Cl diffusion along the Σ5(310)[001] symmetric tilt GB in bcc Mo; PBEsol (remark: the same calculation in r2SCAN missed its lab check); migration barrier of the Cl interstitial or interstitialcy (along [001]): 0.92 eV; migration barrier of the Cl interstitial or interstitialcy (along [1-30]): 0.92 eV
wurtzite-structure Al₀.₇₅Sc₀.₂₅N with 16.7% of its cation sites occupied by Y, (0001) film, biaxial strain ε = -1%, one Al₂₈Sc₁₂Y₈N₄₈ quasirandom cell, no domain walls; r2SCAN+rVV10 (remark: not checked against measurements); piezoelectric constant e33: 2.27 C/m²; piezoelectric constant e31: -0.78 C/m²; piezoelectric constant e15: -0.39 C/m²; piezoelectric constant e31,f of a clamped film: -2.20 C/m²